Computed values

## CaNi4O8 in No. 166, S(O) (site 1 of 2), substituted fraction x = 1/16
DFT (r2SCAN) results
a-axis length: 5.722 Å
cell parameter along the c axis: 16.54 Å
doped-site bond distance d_avg, averaged over the 3 nearest neighbours: 2.191 Å
volume change per atom: 1.367 %

## hexagonal nickel nitride
DFT (r2SCAN) results
a-axis length: 4.573 Å
cell parameter along the c axis: 4.241 Å
experiment: a = 4.622, c = 4.306 Å

## Ag3Cu7 in No. 166, Mg(Ag) (next to 9 Ag and 3 Cu), 11.1% Mg-doped
DFT (r2SCAN) results
a-axis length: 2.689 Å
cell parameter along the c axis: 64.03 Å
doped-site bond distance d_avg, averaged over the 12 nearest neighbours: 2.767 Å
volume change per atom: -0.174 %

## YMn2PN in No. 63
DFT (r2SCAN) results
a-axis length: 3.506 Å
b-axis length: 11.08 Å
cell parameter along the c axis: 6.904 Å
theoretical density: 6.039 g/cm^3
average nearest-neighbor distance ⟨dNN⟩: 2.117 Å
shortest nearest-neighbor distance: 1.924 Å

## SnSb2Te4 in No. 166, Ru(Sb), substituted fraction x = 1/8
r²SCAN+rVV10 results
a-axis length: 4.291 Å
cell parameter along the c axis: 41.13 Å
doped-site bond distance d_avg, averaged over the 6 nearest neighbours: 2.735 Å
volume change per atom: -4.128 %

## HfPt4In in P21/m
DFT (r2SCAN) results
a-axis length: 3.987 Å
b-axis length: 5.593 Å
cell parameter along the c axis: 9.677 Å

## MoRu4Ni3 in No. 25
DFT-PBEsol results
a-axis length: 2.680 Å
b-axis length: 8.321 Å
cell parameter along the c axis: 4.506 Å

## LaRhSb2 in No. 129
DFT (r2SCAN) results
a-axis length: 4.413 Å
cell parameter along the c axis: 10.41 Å
theoretical density: 7.949 g/cm^3
average nearest-neighbor distance ⟨dNN⟩: 2.933 Å
shortest nearest-neighbor distance: 2.637 Å

## chalcopyrite cadmium silicon arsenide, W(Cd), substituted fraction x = 1/8
DFT (r2SCAN) results
a-axis length: 5.856 Å
cell parameter along the c axis: 11.09 Å
doped-site bond distance d_avg, averaged over the 4 nearest neighbours: 2.455 Å
volume change per atom: -0.852 %

## Cu3NiTe4 in No. 215, Se(Te), substituted fraction x = 1/16
DFT (r2SCAN) results
a-axis length: 5.752 Å
doped-site bond distance d_avg, averaged over the 4 nearest neighbours: 2.353 Å
volume change per atom: -1.075 %

## Y6BiO12 in No. 148, N(O) (4-fold site), 8.33% N-doped
DFT (r2SCAN) results
a-axis length: 10.14 Å
cell parameter along the c axis: 9.311 Å
doped-site bond distance d_avg, averaged over the 4 nearest neighbours: 2.155 Å
volume change per atom: -0.011 %

## OsSbTe in No. 14, Ir(Os), substituted fraction x = 1/16
DFT (r2SCAN) results
a-axis length: 6.668 Å
b-axis length: 6.558 Å
cell parameter along the c axis: 6.731 Å
doped-site bond distance d_avg, averaged over the 6 nearest neighbours: 2.662 Å
volume change per atom: 0.331 %